Ba₂Ta₂O₇ (space group Imma, no. 74); HSE06; ion-clamped dielectric constant: 4.25; refractive index n: 2.06; birefringence δ: 0.020; sub-bandgap reflectance: 0.120; α_el: 20.2 Å³ per formula unit
Ta₂O₅ (tantalum pentoxide) (space group C2/m, no. 12); HSE06; ion-clamped dielectric constant: 4.35; refractive index n: 2.08; birefringence δ: 0.257; sub-bandgap reflectance: 0.124; α_el: 12.2 Å³ per formula unit [experimental value: Ta2O5 (phase not stated): electronic permittivity 4.84 (from refractive index squared), refractive index 2.27 (at 488 nm)]
NaH₂PO₄·H₂O (space group Pna2₁, no. 33); HSE06; ion-clamped dielectric constant: 2.16; refractive index n: 1.47; birefringence δ: 0.034; sub-bandgap reflectance: 0.036; α_el: 7.22 Å³ per formula unit [experimental value: refractive index 1.4852 (at 589 nm, anisotropic crystal); NaPO3(H2O)2 (triclinic): size of the birefringence 0.009 (at 589 nm)]
Ag₃TaSe₃S (space group R3m, no. 160); HSE06; ion-clamped dielectric constant: 4.75; refractive index n: 2.18; birefringence δ: 0.020; sub-bandgap reflectance: 0.138; α_el: 30.3 Å³ per formula unit